## cubic yttrium(III) oxide, fluorine-vacancy pair ($\mathrm{F_{O}}$–$\mathrm{Vac_{O}}$), charge 0, spin 1/2, about C1 symmetry, nucleus: Y with 4 O at 2.22 to 2.35 Å and 1 F at 2.58 Å, with the most spin
r2SCAN on HSE06 geometries results
remark: hardly checked against measurements for such a metal; the orbital term is left out, and may be large; the isotropic part lacks core polarization
⁸⁹Y Fermi contact coupling a$_{iso}$: -48.9 MHz
A$_{dip}$(⁸⁹Y) (A∥ = A$_{iso}$ + 2A_dip): -4.55 MHz

## RhAl (Pm-3m), He trapped at a vacancy of Al, He next to 8 Rh and 6 Al
r²SCAN results
remark: rough, from a coarse k-mesh
Ω$_{rel}$: -2.4 Å³

## 2×1-reconstructed (100) face of silicon with one hydrogen atom chemisorbed on every dimer atom, gain peak (mostly the antisymmetric B-H stretch of BH2 bonded to B) in the infrared difference spectrum (after less before, reacting groups only, field normal to the surface, 20 cm-1 line width) of the step Si-H* + B2H6 → Si-B2H5* + H2, 1.2 nm² supercell
r2SCAN+rVV10 results
remark: the product may have lower forms
harmonic frequency: 2674 cm-1

## the product complex of the gas-phase protolysis Ta(CH3O)5 + HI → Ta(CH3O)4I + CH3OH, singlet
ωB97X-D3(BJ) results
ΔS with respect to the free reactants at 298 K and 1 bar: -153.6 J/(mol K)
q$_{Hirshfeld}$ (first reactant fragment): 0.11 e

## monoclinic hafnium dioxide, scandium-vacancy pair ($\mathrm{Sc_{Hf}}$–$\mathrm{Vac_{O}}$), charge 0, spin 1/2, on the O site with 3 Hf at a mean 2.08 Å, about C1 symmetry, nucleus: O with 3 Hf at 2.05 to 2.11 Å, 2.11 Å from the atom with the most spin
DD-PBE0 on HSE06 geometries results
remark: the sign means little, as η is near 1
C$_{Q}$(¹⁷O): -1.34 MHz

## amorphous GaZnO_x (Ga/Zn = 2/1), Ga atom (bonded to 4 O; 3.61 Å from the defect) at an O vacancy with one H 3.4 Å away (charge +1; as H on metal; the missing O was bonded to 2 Ga and 1 Zn; the metals nearest to the vacant site are Ga at 1.7 Å, Ga at 2.0 Å, Zn at 2.1 Å, Ga at 3.3 Å and Zn at 3.4 Å)
HSE06 on r2SCAN geometries results
remark: such values missed their lab check; a learned potential made the glass; the sign means little, as η is near 1
gallium-71 quadrupolar coupling C_Q: 9.9 MHz

## aqueous-phase scission of the titanium–oxygen bond in TiF$_{3}$-OTi(OH)$_{3}$ (a molecular model for TiO$_{2}$) by the OH⁻ ion, with 3 extra water molecules treated explicitly, 1 mol L⁻¹ etchant, via hydrolysis
ωB97M-V/SMD//B3LYP-D4 results
remark: this method missed its lab check; includes the metal's uptake of water; the metal may hold too few waters; forms with a further bridge, which can be much lower, were left out
reactant-complex free energy at 25 °C, referenced to the free reactants: -92.6 kJ mol⁻¹
ΔG$_{PC}$ relative to isolated reactants (T = 25 °C): -74.2 kJ mol⁻¹

## adsorbate-free bixbyite In$_{2}$O$_{3}$(111), etch step *OH + *OH → *O + H2O(g) (H2O forming from OH and a neighbouring OH; once the site has reacted with 2 HF), 1.78 nm² supercell
transition-state theory on r2SCAN+rVV10 results
remark: not checked against measurements; the initial surface may have a lower form; the products lie above the transition state
log₁₀ k at 25 °C (barrier crossing, k in s⁻¹): -11.4
log₁₀ k at 250 °C (barrier crossing, k in s⁻¹): -0.9
log₁₀ k at 600 °C (barrier crossing, k in s⁻¹): 4.6

## Al(C$_{2}$H$_{5}$)$_{3}$ adsorbed on the I-precovered Al-terminated θ-CuAl$_{2}$(001) surface (6.2 I atoms/nm²), 1.46 nm² surface supercell
optB88-vdW//rev-vdW-DF2 results
remark: the same calculation in rev-vdW-DF2 missed its lab check on clean surfaces; it binds differently on the clean surface
ΔΔE_ads vs. clean surface (positive = weaker binding): 0.46 eV

## sapphire (aluminium oxide), yttrium-yttrium pair ($\mathrm{Y_{Al}}$–$\mathrm{Y_{Al}}$), charge +2, spin 1, about C1 symmetry, nucleus: O with 3 Al at 1.85 to 1.90 Å and 1 Y at 2.15 Å, 2.28 Å from the atom with the most spin
PBEsol on HSE06 geometries results
¹⁷O isotropic hyperfine coupling constant: -10.4 MHz
anisotropic part b of the ¹⁷O hyperfine interaction (A∥ = a$_{iso}$ + 2b): -13.5 MHz
C$_{Q}$(¹⁷O): -1.76 MHz
local spin population from Voronoi analysis: 0.163 electrons

## Si-N bond scission by aqueous H$_{3}$PO$_{4}$ in SiF$_{3}$-N(SiH$_{3}$)$_{2}$ (a model cluster for Si3N4), microsolvated by 2 extra waters, 1 mol/L etchant, associative route
LC-ωPBE-D3(BJ)/SMD//B3LYP-D4 results
remark: this method missed its lab check; the change with temperature is unreliable; ωB97M-V's Si-N barriers are far below those from measured etch rates
decadic logarithm of the Eyring–Polanyi rate per bond in s⁻¹ at 80 °C with etchant at 1 mol dm⁻³: 5.5
decadic logarithm of the Eyring–Polanyi rate per bond in s⁻¹ at 160 °C with etchant at 1 mol dm⁻³: 5.2

## 4H-carborundum, palladium atom occupying a silicon lattice site ($\mathrm{Pd_{Si}}$), 4H polytype, charge -2, spin 1, on the hexagonal site of Si, about C3v symmetry, nucleus: Si with 4 C at 1.81 to 1.91 Å, 3.1 Å from the atom with the most spin, mean of 3 alike
PBEsol on HSE06 geometries results
remark: the ground state is unsure; the isotropic part lacks core polarization
²⁹Si isotropic hf coupling (A$_{xx}$ + A$_{yy}$ + A$_{zz}$)/3: 4.59 MHz
anisotropic ²⁹Si hyperfine constant b (A∥ = a + 2b): -0.30 MHz

## gaseous Co(tBu-dad)2, name: bis(1,4-di-tert-butyl-1,4-diazabutadiene)cobalt
r2SCAN-D4//ωB97X-D3(BJ) results
remark: the quartet is spin-contaminated, so the true gap may differ much
relative electronic energy of the quartet state (doublet = 0): 0.42 eV

## NbSi2 (P6222)
PBEsol on rescaled r2SCAN geometries results
formation energy: -0.66 eV atom⁻¹
measured: formation enthalpy -32.1 kcal/mol (298 K)

## homogeneous gas-phase protolytic reaction between MoCl$_{5}$ and HBr producing MoBrCl$_{4}$ and HCl
transition-state theory with Eckart tunneling on r2SCAN-D4//ωB97X-D3(BJ) results
remark: the same calculation in ωB97M-V missed its lab check on rates
base-10 logarithm of the limiting high-pressure rate constant k$_{∞}$ in cm³ molecule⁻¹ s⁻¹ at 100 °C: -14.7
base-10 logarithm of the limiting high-pressure rate constant k$_{∞}$ in cm³ molecule⁻¹ s⁻¹ at 200 °C: -14.5
base-10 logarithm of the limiting high-pressure rate constant k$_{∞}$ in cm³ molecule⁻¹ s⁻¹ at 300 °C: -14.3
base-10 logarithm of the limiting high-pressure rate constant k$_{∞}$ in cm³ molecule⁻¹ s⁻¹ at 400 °C: -14.1

## the gas-phase dissociative ionization e⁻ + BMe2(Me-amd) → BMe2⁺ + Me-amd + 2 e⁻, Me-amd: N,N'-dimethylacetamidinato
B2GP-PLYP-D3(BJ)//ωB97X-D3(BJ) results
remark: not checked against measurements
thermochemical threshold at 0 K: 11.17 eV

## monoclinic zirconium oxide, aluminum-chlorine pair ($\mathrm{Al_{Zr}}$–$\mathrm{Cl_{O}}$), charge -1, spin 1/2, on the O site with 3 Zr at a mean 2.09 Å, about C1 symmetry, nucleus: Zr with 7 O at 2.05 to 2.30 Å, 3.29 Å from the atom with the most spin
DD-PBE0 on HSE06 geometries results
remark: hardly checked against measurements for such a metal; the orbital term is left out, and may be large; the isotropic part lacks core polarization
b(⁹¹Zr) (axial hf coupling, A∥ = a + 2b): -1.25 MHz

## ZrSiO4 (I41/amd), S migration by the vacancy mechanism, path: the lowest for long-range travel, on O's site, paired with a vacancy of O, charge +2
GGA-PBEsol results
remark: not checked against measurements
lowest principal value of the elastic dipole difference, saddle point minus orientation-averaged ground state (positive = expansive): -8.5 eV
middle eigenvalue of ΔP = P$_{saddle}$ − ⟨P$_{ground}$ state⟩, with ⟨ ⟩ the average over orientations (positive for lattice expansion): 11.6 eV
largest eigenvalue of ΔP$_{ij}$ = P$_{ij}$(saddle) − ⟨P$_{ij}$(ground state)⟩ averaged over orientations (positive for lattice expansion): 17.4 eV

## cyclo[CH(SiH)CHCHCHCH] adsorbed on Si-terminated HfSi(210) (axes b < c < a)
optB88-vdW//rev-vdW-DF2 results
remark: the same calculation in rev-vdW-DF2 missed its lab check
ΔE$_{f}$ (vs. SiH$_{4}$(g), CH$_{4}$(g), H$_{2}$(g)): 4.67 eV

## 2H-aluminium nitride, gallium-vacancy pair ($\mathrm{Ga_{Al}}$–$\mathrm{Vac_{Al}}$), spin magnetic moments of 2 and 1 μB in charge states -1 and -2, respectively
HSE results
remark: the carrier changes its orbital on the way; from an extrapolated curve; such barriers missed their lab check, and real ones can be far lower
classical barrier to hole trapping by the defect in charge state -2, from configuration-coordinate curves: 1.18 eV

## AlH(CH$_{3}$) adsorbed on aluminum-terminated Al$_{3}$Ta(110) after deposition of 17.2 at./nm² of aluminum, 1.4 nm² surface supercell
optB88-vdW//rev-vdW-DF2 results
remark: the same calculation in rev-vdW-DF2 missed its lab check on clean surfaces
E$_{f}$ relative to Al(s) and CH$_{4}$(g): 0.17 eV
ΔΔE_ads vs. clean surface (positive = weaker binding): 0.22 eV

## NO on (CH$_{3}$)$_{3}$CN-precovered Mo(110) (2.9 (CH$_{3}$)$_{3}$CN/nm²), 1.75 nm² surface supercell
RPBE//rev-vdW-DF2 results
remark: the same calculation in rev-vdW-DF2 missed its lab check on clean surfaces; the clean surface's cell may differ in width
ΔΔE_ads vs. clean surface (positive = weaker binding): 0.22 eV

## step RuF5* + B* → RuF4* + BF* on Ru(0001) with a preadsorbed B coverage of 23.6 nm⁻², 1.02 nm² cell
harmonic transition-state theory on RPBE//rev-vdW-DF2 results
remark: the surface itself rearranges; the layer rearranges into a higher form than its reference, and a lower one may exist; an adsorbed state may be short-lived; it may split as it lands; the layer has a lower arrangement that the search missed; the search may have missed a lower arrangement of the layer; only an estimate, as no saddle converged; may be too fast, as any rise to the separated fragments isn't counted
log10 of the forward rate coefficient in s⁻¹ per surface site at 200 °C, for unit coverages of the reactants: 13.0
log10 of the forward rate coefficient in s⁻¹ per surface site at 300 °C, for unit coverages of the reactants: 13.1
log10 of the forward rate coefficient in s⁻¹ per surface site at 400 °C, for unit coverages of the reactants: 13.1

## otherwise H-covered diamond(110), reaction SiH3* → SiH2* + H* (decomposition of an adsorbed fragment; the group's H moves to a surface C atom that is bonded to its site) at two bonded surface atoms (C-SiH3 and bare C), 1.07 nm² surface cell
transition-state theory on r2SCAN+rVV10 results
remark: this method missed its lab check on barriers; the reference surface relaxed to a lower form
log₁₀ k at 700 °C (barrier crossing, k in s⁻¹): 8.1
log₁₀ k at 900 °C (barrier crossing, k in s⁻¹): 8.9
log₁₀ k at 1100 °C (barrier crossing, k in s⁻¹): 9.6

## ordered Hf$_{0.5}$Zr$_{0.5}$O$_{2}$ (No. 7), tungsten-hydrogen pair ($\mathrm{W_{Hf}}$–$\mathrm{H_{i}}$), spin magnetic moments of 0 and 1 μB in charge states +3 and +2, respectively
DD-r2SCAN results
remark: the pair isn't bound at some charges; the host also self-traps holes; such values missed their lab check
E$_{em}$^vert (h⁺ capture, initial q = +2): 2.17 eV
E$_{opt}$ (vertical), hole photoionization to the valence band from charge +3: 4.21 eV

## the reaction NH2* + O* → NH* + OH* on Al-terminated NiAl(100)
rev-vdW-DF2 results
remark: this method missed its lab check
energy barrier measured from the isolated adsorbed reactants: 1.32 eV

## the first transition state in the aqueous cleavage of the Si-As bond of SiH2(OH)-AsH2 (a cluster model of arsenic-doped silicon) by water (helped by NH3), 3 further explicit waters, etchant at 1 mol/L, associative path; at this point: Si-O forms and H transfer
ωB97M-V/SMD//B3LYP-D4 results
Si–As(leaving group) Wiberg bond index: 0.94
intrinsic atomic orbital partial charge on the central silicon atom: 0.96 e
intrinsic atomic orbital (IAO) charge of the departing arsenic: -0.14 e
Si-O Wiberg bond order (forming bond): 0.38

## Si$_{2}$CN$_{4}$ (silicon carbodiimide nitride) (No. 41), tantalum atom occupying a silicon lattice site ($\mathrm{Ta_{Si}}$), each chemical potential set to the energy per atom of the pure element
rev-vdW-DF2 with HSE06 band edges results
remark: not checked against measurements
formation energy for E$_{F}$ in the middle of the band gap: 2.14 eV
preferred defect charge q with the electron chemical potential at mid-gap: 1 e

## polar orthorhombic (Pca21) HfO$_{2}$ with Sr on 6.25% of the cation sites and W on 6.25% of the cation sites, zero stress, single Hf$_{28}$Sr$_{2}$W$_{2}$O$_{64}$ SQS, homogeneous polarization switching via the tetragonal phase
HSE06 on r2SCAN+rVV10 geometries results
computed band gap (at the transition state): 4.19 eV

## α-cristobalite SiO2(101) with 4.9 single silanols per nm², O atom (in C4H13N2O3Si; bonded to H and O; accepting an H bond from O, donating an H bond to O) of the adsorbed product of the step O-SiH(NMe2)2* + O3 → O-SiH(NMe2)(NMeCH2-OOOH)* (earlier: SiH(NMe2)3 binds at O-H and loses NMe2 as HNMe2), coverage 0.61 per nm²
r2SCAN on r2SCAN+rVV10 geometries results
remark: the product may have lower forms; less sure, as electrons probably drifted into a level that the hole pulls down
q$_{Bader}$(O) with the core hole (hole charge included): -0.42 e
number of electrons gained by the adsorbate on core-hole formation from Bader analysis, which overestimates the charge transfer: 0.11

## HfS$_{2}$ in space group P-3m1 doped to 3.1×10²⁰ cm⁻³ with N on the S sublattice (1.04% of sites), ordered uncharged dopants in a bulk layered crystal, r2SCAN+rVV10-optimized lattice of the undoped material, spin-orbit effects ignored
TASK on r2SCAN+rVV10 geometries results
remark: not checked against measurements
Fermi level depth below the valence band maximum (undoped host, rigid-band approximation, same hole concentration): 0.055 eV
density of states at the Fermi energy for a rigid-band model of the pristine host with equal hole density: 5.2e+21 per eV per cm³

## amorphous mixed oxide of indium, gallium and zinc in the atomic proportions 3:1:2, O atom (bonded to 2 In, 1 Ga and 1 Zn; 3.22 Å from the defect) at an O vacancy (charge 0; the missing O was bonded to 3 In; nearest metals In at 1.9 Å, In at 1.9 Å, In at 2.3 Å, Zn at 3.5 Å and Zn at 3.5 Å)
r²SCAN results
remark: not checked against measurements; a learned potential made the glass; with the core hole its sign may differ
initial-state ΔBE(O 1s) vs. the O mean in the defect-free film: -0.17 eV
defect-induced initial-state shift in the O 1s binding energy of the same atom: 0.01 eV